Computed values

Compound  Symmetry  Case  Theory  Ionization potential [eV]
Li3SbO4 (010) surface  P2/c  t_film = 12.2 Å  r2SCAN  6.44